Relaxed structures from a DFT study of these cases:
- an O vacancy with added 2 H near the interface of HfO2/SiO2 on Si0.75Ge0.25(001) strained to Si
- an O vacancy near the interface of HfO2/SiO2 on Si0.75Ge0.25(001) strained to Si

They can include metastable forms and reference structures, such as a clean host or a free molecule. Learned potentials proposed many of the starting structures, and made any amorphous part.

A periodic cell (Ge22H6Hf33O129Si100), relaxed in r2SCAN:
290
Lattice="10.8885 0 0 0 10.8885 0 1.0626 -0.3853 38.1647" pbc="T T T"
O 2.818 2.811 0.074
O 8.284 8.179 0.113
Si 4.03 3.902 0.213
Si 9.456 9.307 0.187
Si 4.04 9.427 0.246
Si 1.578 1.786 0.327
Si 1.978 7.093 0.294
Si 7.186 7.017 0.389
Si 7.488 1.84 0.481
Si 9.124 3.612 0.464
Ge 2.811 0.095 1.52
Si 0.221 8.178 1.483
Si 8.502 0.093 1.621
Si 5.659 2.817 1.59
Si 3.058 5.549 1.629
Ge 5.561 8.224 1.595
Ge 10.933 2.801 1.746
Ge 8.287 5.43 1.714
Si 4.271 1.421 2.91
Si 9.783 6.837 2.938
Si 1.496 9.569 2.944
Ge 6.989 9.661 2.932
Ge 1.531 4.262 2.971
Si 6.893 4.139 3.11
Si 4.316 6.859 3.088
Si 9.745 1.343 3.156
Si 5.588 0.089 4.339
Ge 2.905 2.785 4.32
Ge 8.37 8.211 4.307
Si 2.886 8.251 4.339
Si 0.237 0.004 4.441
Si 8.32 2.763 4.399
Si 0.176 5.559 4.406
Si 5.63 5.525 4.485
Si 6.944 1.418 5.716
Si 4.228 4.157 5.742
Si 9.705 4.151 5.745
Si 1.536 6.909 5.72
Si 4.256 9.604 5.731
Si 9.704 9.572 5.728
Si 1.562 1.424 5.766
Si 7.016 6.89 5.787
Si 2.937 0.102 7.123
Ge 8.325 0.057 7.092
Ge 5.579 2.77 7.099
Si 11.071 2.79 7.117
Ge 2.875 5.534 7.115
Si 8.381 5.534 7.129
Ge 11.028 8.204 7.122
Si 5.626 8.252 7.122
Si 4.256 1.433 8.543
Si 9.7 1.433 8.472
Si 1.512 4.166 8.505
Ge 6.959 4.186 8.482
Si 4.279 6.878 8.49
Ge 1.52 9.635 8.479
Si 6.973 9.597 8.515
Si 9.692 6.858 8.558
Si 5.653 0.091 9.883
Si 11.001 0.073 9.855
Ge 8.327 2.777 9.88
Si 2.914 2.858 9.859
Si 5.588 5.524 9.887
Si 11.067 5.51 9.907
Ge 2.902 8.233 9.873
Si 8.322 8.241 9.892
Si 1.509 1.47 11.085
Si 9.67 4.174 11.231
Si 6.942 6.875 11.223
Si 4.299 9.615 11.195
Si 6.962 1.439 11.318
Si 4.266 4.186 11.318
Si 1.534 6.873 11.279
Si 9.661 9.61 11.283
Ge 2.914 0.166 12.436
Ge 11.025 2.738 12.511
Ge 8.298 5.529 12.633
Ge 5.576 8.219 12.63
Si 11.057 8.246 12.617
Si 8.3 0.073 12.687
Si 5.631 2.814 12.711
Si 2.937 5.603 12.678
Si 1.603 9.663 13.812
Ge 1.5 4.176 13.875
Si 4.237 1.408 13.989
Si 9.72 1.387 14.003
Si 9.685 6.927 14.003
Si 6.957 4.175 14.129
Ge 6.908 9.62 14.107
Si 4.211 6.959 14.175
Si 0.509 0.262 15.226
Si 2.615 2.582 15.165
Si 10.829 5.301 15.225
Si 8.666 3.014 15.29
Si 3.224 8.848 15.281
Si 5.014 10.497 15.297
Si 8.132 8.033 15.373
Si 5.86 5.839 15.452
O 1.527 1.466 15.66
O 9.75 4.164 15.782
O 7.037 6.901 15.862
H 0.691 5.9 16.346
O 3.122 3.291 16.537
O 8.158 2.187 16.612
H 8.732 8.623 16.593
O 11.16 10.368 16.65
H 5.331 0.011 16.698
O 2.442 8.747 16.754
O 5.227 5.392 16.891
Si 1.209 9.423 17.589
Si 7.906 2.628 18.15
Si 2.681 3.289 18.091
O 6.528 3.478 18.119
O 11.077 8.292 18.114
O 1.151 3.838 18.253
Si 5.386 4.607 18.287
O 10.235 5.808 18.35
O 9.293 3.353 18.617
O 2.775 1.79 18.672
O 3.897 4.141 18.773
O 1.852 10.225 18.845
Si 10.595 4.303 18.869
O 7.553 1.381 19.098
Si 10.596 7.174 19.163
O 5.986 5.528 19.481
Si 2.095 0.72 19.661
O 9.24 7.647 19.993
O 0.636 1.333 20.077
H 0.779 6.945 20.133
O 6.79 9.971 20.175
Si 7.633 0.465 20.423
O 10.777 4.449 20.462
O 9.235 0.209 20.649
O 2.982 0.509 20.991
Si 6.414 5.122 20.993
Si 10.493 1 21.257
O 7.863 4.47 21.273
Hf 6.034 8.715 21.483
O 5.293 4.102 21.61
Si 9.235 7.929 21.587
O 6.415 6.58 21.719
O 7.136 1.147 21.798
O 3.242 5.702 21.855
O 4.182 8.153 22.049
O 10.303 8.972 22.026
Hf 9.729 4.372 22.064
O 10.058 2.331 22.152
O 2.854 3.082 22.304
O 7.846 8.468 22.318
Si 3.889 4.304 22.357
O 9.387 6.5 22.398
O 1.576 7.682 22.358
O 11.246 0.269 22.499
Si 3.034 7.137 22.562
O 5.469 10.179 22.746
Hf 3.137 0.994 22.907
O 11.308 4.751 23.353
Hf 0.771 9.216 23.394
O 2.682 9.916 23.467
Hf 7.575 6.548 23.569
Hf 6.608 0.784 23.684
O 4.9 1.851 23.723
O 1.652 1.781 23.968
O 3.855 4.515 24.023
O 6.472 4.911 24.017
Hf 10.484 1.495 24.158
O 8.441 1.897 24.211
O 8.87 4.776 24.184
O 3.366 7.144 24.235
O 5.888 7.53 24.262
Hf 4.484 9.141 24.329
Hf 1.868 3.788 24.388
Hf 10.439 5.99 24.918
O 11.493 7.781 24.883
O 10.687 10.554 24.922
O 8.74 7.394 24.994
O 6.255 10.089 25.065
Hf 7.514 3.523 25.218
Hf 5.041 5.838 25.182
O 3.747 0.263 25.287
O 11.017 3.011 25.459
O 6.578 1.609 25.704
O 1.387 5.429 25.665
Hf 4.539 2.124 25.881
O 2.736 2.972 26.114
O 5.594 3.938 26.138
Hf 2.177 7.26 26.219
O 3.734 8.711 26.226
O 6.712 6.208 26.508
O 3.769 5.954 26.704
O 8.627 9.72 26.7
O 9.808 5.945 26.799
Hf 6.851 10.599 26.928
O 1.476 0.721 27.047
Hf 8.312 7.532 26.979
Hf 10.543 10.367 26.989
O 8.007 3.699 27.103
O 1.305 9.071 27.069
Hf 3.043 10.419 27.108
O 9.938 1.395 27.222
Hf 0.958 2.66 27.36
O 4.7 0.873 27.551
O 6.506 8.779 27.734
Hf 6.522 4.867 28.085
O 9.991 7.901 28.204
O 1.966 6.855 28.271
O 7.277 1.086 28.366
O 10.402 3.86 28.387
O 2.245 3.747 28.521
Hf 8.892 2.441 28.566
O 4.908 3.653 28.676
Hf 3.405 5.416 28.697
O 8.038 6.125 28.733
Hf 9.971 5.801 28.933
O 5.241 6.356 29.034
O 2.785 9.668 29.071
O 10.628 10.286 29.062
Hf 0.849 8.461 29.169
Hf 5.602 1.839 29.377
O 0.927 1.817 29.531
O 7.308 3.414 29.583
Hf 5.771 8.295 29.566
O 5.422 10.45 29.844
O 3.734 1.467 30.081
O 11.078 6.886 30.298
Hf 2.356 2.92 30.392
O 9.283 1.834 30.463
O 7.392 8.172 30.535
O 2.907 5.07 30.576
Hf 3.624 10.328 30.712
Hf 10.902 0.442 30.775
O 9.536 4.627 30.901
O 4.414 8.433 31.073
O 0.91 9.317 31.074
O 5.848 2.466 31.413
Hf 7.925 3.2 31.574
O 1.947 0.815 31.78
O 1.045 3.642 31.834
Si 10.568 4.464 32.124
Si 7.708 8.361 32.109
O 7.063 4.892 32.227
O 3.489 3.332 32.259
Hf 11.158 7.822 32.318
O 2.386 7.17 32.434
O 9.165 7.791 32.379
O 9.876 0.054 32.464
O 7.46 9.906 32.489
Hf 2.504 5.141 32.643
Si 4.829 2.559 32.684
O 7.792 1.661 32.803
O 11.225 5.768 32.802
O 6.488 7.548 32.913
O 3.209 9.797 32.88
Si 8.399 0.204 33.099
O 4.263 1.072 33.058
O 4.712 5.9 33.112
Hf 4.049 7.909 33.132
Si 2.747 0.436 33.169
O 9.727 3.553 33.214
Si 6.362 5.896 33.245
O 5.439 3.292 34.007
O 11.193 8.704 34.092
O 1.915 0.751 34.479
O 2.42 5.162 34.604
O 8.24 0.031 34.723
O 7.176 5.802 34.655
Si 9.955 3.409 34.876
O 3.403 7.575 34.987
O 11.485 2.862 35.198
O 8.761 2.485 35.416
O 9.624 4.893 35.413
O 9.247 7.452 35.388
O 3.469 2.529 35.475
Si 5.096 2.784 35.534
Si 10.743 8.126 35.521
Si 1.937 1.949 35.582
Si 8.478 6.042 35.608
Si 2.418 6.422 35.613
Si 7.779 1.217 35.718
O 6.166 1.546 35.679
O 11.801 6.962 35.892
O 5.428 3.799 36.768
O 10.797 9.218 36.753
O 1.834 1.275 37.049
O 2.823 5.857 37.085
O 7.859 5.983 37.107
O 8.101 0.763 37.224
H 5.745 9.611 37.197
H 10.691 3.661 37.314
O 3.981 7.945 37.948

A periodic cell (Ge22H6Hf33O129Si100), relaxed in r2SCAN:
290
Lattice="10.8885 0 0 0 10.8885 0 1.0626 -0.3853 38.1647" pbc="T T T"
O 2.82 2.807 0.072
O 8.285 8.175 0.112
Si 4.032 3.897 0.216
Si 9.458 9.303 0.191
Si 1.58 1.782 0.33
Si 1.979 7.088 0.297
Si 4.041 9.422 0.25
Si 7.188 7.013 0.391
Si 7.489 1.835 0.485
Si 9.125 3.607 0.468
Ge 2.812 0.091 1.524
Si 0.223 8.174 1.487
Si 8.503 0.088 1.625
Si 5.66 2.812 1.594
Si 3.059 5.544 1.632
Ge 5.563 8.219 1.599
Ge 10.935 2.796 1.75
Ge 8.288 5.426 1.717
Si 4.272 1.416 2.915
Si 9.784 6.831 2.942
Si 1.497 9.564 2.949
Ge 6.99 9.655 2.937
Ge 1.533 4.256 2.976
Si 6.895 4.135 3.114
Si 4.318 6.854 3.092
Si 9.747 1.337 3.159
Si 5.589 0.084 4.343
Ge 2.907 2.779 4.325
Si 2.888 8.245 4.344
Ge 8.371 8.205 4.312
Si 0.238 -0.001 4.447
Si 8.322 2.758 4.403
Si 0.177 5.553 4.41
Si 5.631 5.519 4.491
Si 6.947 1.412 5.719
Si 4.229 4.152 5.748
Si 1.537 6.904 5.724
Si 4.258 9.599 5.736
Si 9.705 9.566 5.734
Si 1.564 1.419 5.772
Si 9.707 4.146 5.75
Si 7.018 6.884 5.794
Si 2.938 0.095 7.129
Ge 8.326 0.052 7.098
Ge 5.58 2.762 7.103
Si 11.071 2.784 7.124
Ge 2.874 5.528 7.119
Si 8.384 5.528 7.136
Si 5.628 8.248 7.129
Ge 11.03 8.198 7.127
Si 4.26 1.425 8.55
Si 9.703 1.425 8.48
Si 1.512 4.161 8.512
Ge 6.963 4.175 8.486
Si 4.277 6.874 8.494
Ge 1.52 9.629 8.486
Si 6.976 9.593 8.523
Si 9.697 6.852 8.566
Si 5.655 0.086 9.894
Si 11.002 0.064 9.864
Si 2.914 2.85 9.863
Ge 8.33 2.769 9.89
Si 5.588 5.515 9.882
Si 11.071 5.504 9.919
Ge 2.902 8.227 9.883
Si 8.329 8.24 9.897
Si 1.509 1.464 11.092
Si 9.671 4.168 11.242
Si 6.941 6.867 11.212
Si 4.298 9.61 11.204
Si 6.971 1.427 11.334
Si 4.267 4.181 11.317
Si 1.532 6.872 11.296
Si 9.668 9.603 11.298
Ge 2.914 0.16 12.447
Ge 11.027 2.73 12.521
Ge 8.314 5.557 12.632
Ge 5.603 8.222 12.625
Si 11.044 8.227 12.644
Si 8.294 0.049 12.709
Si 5.626 2.808 12.711
Si 2.938 5.59 12.683
Si 1.605 9.652 13.822
Ge 1.49 4.18 13.886
Si 4.246 1.399 13.998
Si 9.725 1.371 14.012
Si 6.984 4.17 14.106
Si 9.618 6.978 14.052
Ge 6.966 9.534 14.144
Si 4.216 6.974 14.16
Si 0.521 0.255 15.244
Si 2.618 2.583 15.166
Si 10.806 5.329 15.212
Si 8.68 3.01 15.291
Si 3.245 8.86 15.288
Si 5.058 10.482 15.284
Si 5.82 5.783 15.416
Si 8.389 8.28 15.643
O 1.532 1.471 15.667
O 9.746 4.171 15.787
O 7.051 6.892 16.022
H 0.681 5.91 16.337
O 3.128 3.293 16.543
O 8.148 2.188 16.608
H 5.344 -0.004 16.693
O 11.198 10.374 16.679
O 2.478 8.749 16.768
O 5.248 5.386 16.899
H 7.025 6.857 16.988
Si 1.244 9.419 17.606
Si 7.893 2.611 18.146
Si 2.662 3.288 18.089
O 6.498 3.443 18.121
O 11.129 8.28 18.141
O 1.131 3.835 18.24
Si 5.368 4.576 18.297
O 10.211 5.81 18.351
O 9.268 3.357 18.615
O 2.769 1.798 18.685
O 3.873 4.153 18.777
Si 10.577 4.301 18.859
O 1.888 10.218 18.865
O 7.55 1.366 19.098
Si 10.589 7.172 19.166
O 6.001 5.519 19.46
Si 2.102 0.718 19.674
O 9.224 7.658 19.979
O 0.636 1.319 20.082
H 0.742 6.915 20.161
O 6.78 9.964 20.181
Si 7.629 0.456 20.425
O 10.771 4.436 20.453
O 9.231 0.201 20.652
O 2.989 0.521 21.007
Si 6.42 5.125 20.987
Si 10.488 0.994 21.259
O 7.864 4.469 21.266
Hf 6.03 8.724 21.503
O 5.291 4.111 21.596
Si 9.232 7.932 21.576
O 6.42 6.587 21.702
O 7.135 1.139 21.801
O 3.242 5.705 21.855
O 4.176 8.156 22.038
O 10.311 8.964 22.012
Hf 9.732 4.37 22.061
O 10.056 2.329 22.15
O 2.862 3.085 22.315
O 7.851 8.474 22.323
Si 3.893 4.31 22.358
O 9.382 6.5 22.382
O 1.573 7.678 22.364
O 11.231 0.264 22.507
Si 3.033 7.14 22.563
O 5.448 10.196 22.755
Hf 3.154 0.992 22.922
O 11.311 4.75 23.349
Hf 0.766 9.214 23.394
O 2.676 9.914 23.474
Hf 7.582 6.553 23.565
Hf 6.612 0.787 23.692
O 4.912 1.867 23.735
O 1.654 1.777 23.965
O 3.86 4.526 24.022
O 6.475 4.918 24.011
Hf 10.485 1.494 24.158
O 8.442 1.902 24.21
O 8.873 4.779 24.181
O 3.37 7.152 24.235
O 5.891 7.538 24.246
Hf 4.48 9.148 24.338
Hf 1.873 3.785 24.383
Hf 10.445 5.987 24.92
O 11.492 7.781 24.886
O 10.685 10.554 24.924
O 8.745 7.393 24.992
O 6.261 10.09 25.067
Hf 7.517 3.529 25.215
Hf 5.046 5.846 25.178
O 3.755 0.266 25.283
O 11.022 3.014 25.456
O 6.586 1.61 25.713
O 1.394 5.429 25.662
Hf 4.548 2.129 25.889
O 2.741 2.972 26.109
O 5.599 3.944 26.132
Hf 2.18 7.261 26.219
O 3.739 8.714 26.232
O 6.716 6.213 26.503
O 3.774 5.957 26.701
O 8.631 9.72 26.703
O 9.813 5.945 26.799
Hf 6.855 10.599 26.933
O 1.48 0.723 27.044
Hf 8.317 7.534 26.978
Hf 10.546 10.368 26.991
O 8.011 3.702 27.1
O 1.308 9.073 27.07
Hf 3.045 10.422 27.111
O 9.942 1.398 27.221
Hf 0.962 2.662 27.358
O 4.705 0.869 27.552
O 6.511 8.778 27.735
Hf 6.527 4.869 28.082
O 9.995 7.901 28.205
O 1.97 6.856 28.27
O 7.283 1.087 28.369
O 10.406 3.862 28.387
O 2.251 3.746 28.518
Hf 8.896 2.444 28.567
O 4.914 3.649 28.666
Hf 3.408 5.416 28.695
O 8.041 6.127 28.73
Hf 9.974 5.803 28.935
O 5.245 6.354 29.032
O 2.788 9.673 29.072
O 10.632 10.287 29.062
Hf 0.852 8.462 29.171
Hf 5.608 1.84 29.38
O 0.931 1.818 29.529
O 7.312 3.418 29.582
Hf 5.775 8.294 29.567
O 5.428 10.45 29.845
O 3.739 1.468 30.08
O 11.083 6.886 30.298
Hf 2.36 2.921 30.391
O 9.288 1.837 30.462
O 7.396 8.17 30.536
O 2.913 5.068 30.574
Hf 3.63 10.329 30.713
Hf 10.906 0.443 30.776
O 9.541 4.63 30.9
O 4.417 8.433 31.071
O 0.913 9.317 31.075
O 5.851 2.47 31.412
Hf 7.93 3.203 31.575
O 1.951 0.816 31.779
O 1.048 3.644 31.832
Si 10.572 4.466 32.124
Si 7.712 8.361 32.109
O 7.067 4.894 32.227
O 3.491 3.332 32.258
Hf 11.162 7.823 32.322
O 2.39 7.171 32.434
O 9.169 7.791 32.379
O 9.879 0.056 32.463
O 7.464 9.907 32.487
Hf 2.508 5.142 32.643
Si 4.832 2.56 32.685
O 7.795 1.661 32.8
O 11.23 5.769 32.802
O 6.492 7.549 32.914
O 3.212 9.798 32.879
Si 8.402 0.205 33.099
O 4.268 1.072 33.054
O 4.716 5.9 33.111
Hf 4.052 7.909 33.134
Si 2.751 0.436 33.169
O 9.73 3.553 33.212
Si 6.366 5.897 33.246
O 5.442 3.293 34.008
O 11.195 8.704 34.094
O 1.919 0.751 34.478
O 2.425 5.161 34.603
O 8.243 0.031 34.722
O 7.179 5.802 34.656
Si 9.958 3.409 34.876
O 3.407 7.574 34.987
O 11.488 2.861 35.196
O 8.764 2.484 35.414
O 9.627 4.892 35.411
O 9.25 7.45 35.388
O 3.472 2.527 35.473
Si 5.099 2.783 35.536
Si 10.745 8.125 35.523
Si 1.94 1.948 35.583
Si 8.481 6.041 35.61
Si 2.422 6.42 35.614
Si 7.782 1.216 35.719
O 6.17 1.545 35.678
O 11.804 6.96 35.889
O 5.431 3.796 36.77
O 10.801 9.215 36.756
O 1.837 1.273 37.049
O 2.825 5.855 37.086
O 7.861 5.98 37.108
O 8.105 0.762 37.224
H 5.746 9.607 37.202
H 10.69 3.654 37.315
O 3.982 7.941 37.95

A periodic cell (Ge22H6Hf33O129Si100, charge +1, net moment 1 μB), relaxed in r2SCAN:
290
Lattice="10.8885 0 0 0 10.8885 0 1.0626 -0.3853 38.1647" pbc="T T T"
O 2.818 2.817 0.098
O 8.287 8.184 0.136
Si 4.032 3.907 0.2
Si 9.459 9.312 0.173
Si 4.046 9.434 0.233
Si 1.576 1.791 0.317
Si 1.981 7.093 0.276
Si 7.19 7.017 0.377
Si 7.49 1.843 0.464
Si 9.129 3.618 0.451
Ge 2.815 0.099 1.52
Si 0.227 8.184 1.478
Si 8.505 0.1 1.617
Si 5.665 2.823 1.586
Si 3.059 5.554 1.626
Ge 5.565 8.23 1.595
Ge 10.931 2.807 1.749
Ge 8.292 5.43 1.715
Si 4.275 1.426 2.899
Si 9.788 6.841 2.924
Si 1.497 9.574 2.938
Ge 6.992 9.668 2.922
Ge 1.534 4.267 2.961
Si 6.894 4.143 3.107
Si 4.316 6.865 3.082
Si 9.743 1.348 3.153
Si 5.59 0.095 4.341
Ge 2.909 2.789 4.324
Ge 8.374 8.215 4.309
Si 2.886 8.257 4.34
Si 0.238 0.01 4.44
Si 8.32 2.768 4.403
Si 0.174 5.56 4.408
Si 5.63 5.531 4.484
Si 6.946 1.422 5.714
Si 4.231 4.163 5.739
Si 9.705 4.155 5.744
Si 1.537 6.912 5.715
Si 4.256 9.61 5.728
Si 9.708 9.577 5.725
Si 1.562 1.429 5.763
Si 7.016 6.894 5.783
Si 2.938 0.106 7.127
Ge 8.325 0.058 7.1
Ge 5.58 2.775 7.108
Si 11.073 2.795 7.122
Ge 2.875 5.536 7.122
Si 8.381 5.538 7.133
Ge 11.029 8.208 7.129
Si 5.628 8.258 7.125
Si 4.256 1.437 8.545
Si 9.701 1.437 8.471
Si 1.512 4.168 8.509
Ge 6.961 4.191 8.484
Si 4.281 6.882 8.488
Ge 1.522 9.639 8.479
Si 6.973 9.599 8.519
Si 9.692 6.862 8.559
Si 5.653 0.096 9.891
Si 11 0.076 9.865
Ge 8.328 2.779 9.894
Si 2.915 2.861 9.867
Si 5.588 5.528 9.899
Si 11.068 5.514 9.914
Ge 2.904 8.235 9.884
Si 8.322 8.244 9.9
Si 1.509 1.472 11.087
Si 9.671 4.179 11.236
Si 6.943 6.88 11.229
Si 4.301 9.617 11.198
Si 6.96 1.442 11.325
Si 4.265 4.189 11.325
Si 1.533 6.876 11.284
Si 9.659 9.613 11.288
Ge 2.911 0.167 12.452
Ge 11.028 2.74 12.527
Ge 5.578 8.224 12.646
Si 11.054 8.247 12.625
Si 8.299 0.074 12.697
Si 5.63 2.818 12.724
Ge 8.294 5.529 12.652
Si 2.935 5.606 12.687
Si 1.6 9.661 13.817
Ge 1.5 4.181 13.884
Si 4.237 1.41 13.996
Si 9.719 1.387 14.007
Si 9.685 6.928 14.011
Si 6.955 4.175 14.142
Ge 6.908 9.626 14.12
Si 4.207 6.963 14.181
Si 0.506 0.259 15.239
Si 2.613 2.585 15.181
Si 10.831 5.304 15.242
Si 8.666 3.01 15.307
Si 3.218 8.85 15.297
Si 5.012 10.502 15.312
Si 8.132 8.034 15.389
Si 5.853 5.84 15.47
O 1.522 1.468 15.652
O 9.75 4.164 15.777
O 7.034 6.903 15.858
H 0.697 5.905 16.357
O 3.121 3.289 16.547
O 8.161 2.177 16.616
H 8.731 8.621 16.609
H 5.334 0.018 16.709
O 11.159 10.363 16.654
O 2.436 8.745 16.758
O 5.212 5.402 16.899
Si 1.204 9.418 17.607
Si 2.677 3.282 18.107
O 6.526 3.485 18.087
O 11.071 8.283 18.111
Si 7.899 2.628 18.158
O 1.146 3.831 18.249
Si 5.383 4.606 18.296
O 10.236 5.802 18.341
O 9.29 3.351 18.611
O 2.772 1.781 18.674
O 3.896 4.136 18.777
Si 10.592 4.299 18.876
O 1.852 10.222 18.85
O 7.531 1.386 19.1
Si 10.586 7.165 19.167
O 5.992 5.523 19.48
Si 2.094 0.716 19.676
O 9.226 7.636 19.982
O 0.635 1.33 20.079
H 0.771 6.941 20.134
O 6.782 9.971 20.17
Si 7.625 0.463 20.424
O 10.778 4.449 20.463
O 9.23 0.213 20.628
O 2.983 0.503 21
Si 6.419 5.122 20.998
Si 10.483 0.999 21.256
O 7.866 4.465 21.263
Hf 6.033 8.719 21.489
O 5.297 4.101 21.608
Si 9.231 7.927 21.579
O 6.422 6.583 21.715
O 7.138 1.141 21.801
O 3.246 5.696 21.851
O 4.182 8.149 22.042
O 10.315 8.962 21.991
O 10.051 2.331 22.146
Hf 9.727 4.37 22.07
O 2.861 3.076 22.305
O 7.85 8.476 22.317
Si 3.893 4.3 22.358
O 9.381 6.5 22.39
O 1.576 7.674 22.353
O 11.223 0.262 22.499
Si 3.035 7.131 22.558
O 5.456 10.187 22.746
Hf 3.149 0.988 22.921
O 11.31 4.751 23.349
Hf 0.766 9.208 23.384
O 2.673 9.909 23.465
Hf 7.577 6.553 23.571
Hf 6.61 0.782 23.691
O 4.909 1.86 23.728
O 1.649 1.775 23.96
O 3.856 4.515 24.022
O 6.474 4.914 24.013
Hf 10.481 1.489 24.156
O 8.44 1.897 24.209
O 8.872 4.774 24.178
O 3.367 7.142 24.231
O 5.888 7.533 24.255
Hf 4.48 9.139 24.326
Hf 1.868 3.783 24.383
Hf 10.442 5.986 24.918
O 11.493 7.776 24.876
O 10.684 10.547 24.918
O 8.745 7.393 24.993
O 6.252 10.087 25.064
Hf 7.514 3.523 25.215
Hf 5.041 5.839 25.178
O 3.745 0.268 25.273
O 11.017 3.01 25.453
O 6.581 1.606 25.709
O 1.389 5.425 25.663
Hf 4.542 2.127 25.882
O 2.735 2.969 26.109
O 5.595 3.939 26.134
Hf 2.176 7.258 26.213
O 3.733 8.712 26.221
O 6.714 6.207 26.503
O 3.77 5.955 26.701
O 8.625 9.717 26.698
O 9.808 5.94 26.797
Hf 6.849 10.594 26.928
O 1.473 0.72 27.042
Hf 8.311 7.531 26.976
Hf 10.541 10.364 26.983
O 8.007 3.696 27.101
O 1.302 9.069 27.063
Hf 3.04 10.42 27.098
O 9.936 1.394 27.216
Hf 0.956 2.659 27.353
O 4.697 0.867 27.547
O 6.507 8.772 27.731
Hf 6.521 4.865 28.081
O 9.99 7.897 28.201
O 1.961 6.85 28.266
O 7.275 1.081 28.367
O 10.401 3.856 28.387
O 2.245 3.743 28.518
Hf 8.89 2.437 28.561
O 4.906 3.646 28.669
Hf 3.402 5.414 28.69
O 8.037 6.121 28.732
Hf 9.97 5.798 28.927
O 5.239 6.35 29.032
O 2.783 9.664 29.06
O 10.627 10.283 29.059
Hf 0.848 8.459 29.161
Hf 5.6 1.834 29.371
O 0.926 1.812 29.532
O 7.305 3.41 29.581
Hf 5.772 8.29 29.561
O 5.416 10.441 29.838
O 3.735 1.461 30.083
O 11.075 6.886 30.299
Hf 2.357 2.916 30.386
O 9.279 1.83 30.463
O 7.393 8.17 30.534
O 2.905 5.069 30.573
Hf 3.617 10.32 30.701
Hf 10.9 0.439 30.769
O 9.534 4.623 30.902
O 4.411 8.426 31.07
O 0.918 9.315 31.069
O 5.85 2.458 31.412
Hf 7.925 3.195 31.566
O 1.948 0.814 31.782
O 1.047 3.641 31.832
Si 10.569 4.462 32.12
Si 7.708 8.362 32.106
O 7.066 4.887 32.23
O 3.49 3.331 32.256
Hf 11.156 7.818 32.302
O 2.385 7.169 32.434
O 9.164 7.794 32.386
O 9.877 0.049 32.464
O 7.456 9.907 32.489
Hf 2.503 5.14 32.631
Si 4.829 2.557 32.679
O 7.797 1.664 32.814
O 11.224 5.766 32.801
O 6.488 7.547 32.911
O 3.215 9.797 32.881
Si 8.4 0.203 33.094
O 4.263 1.078 33.076
O 4.712 5.897 33.112
Hf 4.051 7.908 33.119
Si 2.75 0.434 33.166
O 9.733 3.55 33.216
Si 6.362 5.895 33.24
O 5.44 3.295 34.004
O 11.203 8.696 34.088
O 1.919 0.749 34.481
O 2.416 5.157 34.601
O 8.244 0.028 34.723
O 7.176 5.803 34.656
Si 9.957 3.409 34.87
O 3.408 7.575 34.988
O 11.485 2.862 35.209
O 8.769 2.485 35.429
O 9.626 4.889 35.42
O 9.252 7.45 35.399
O 3.472 2.529 35.492
Si 5.097 2.784 35.523
Si 10.75 8.122 35.51
Si 1.938 1.95 35.573
Si 8.481 6.04 35.597
Si 2.421 6.422 35.599
Si 7.781 1.217 35.706
O 6.17 1.55 35.687
O 11.809 6.965 35.91
O 10.795 9.22 36.748
O 5.427 3.8 36.766
O 1.832 1.28 37.05
O 2.832 5.855 37.078
O 7.863 5.983 37.105
O 8.098 0.759 37.221
H 5.751 9.62 37.188
H 10.711 3.687 37.315
O 3.988 7.949 37.953
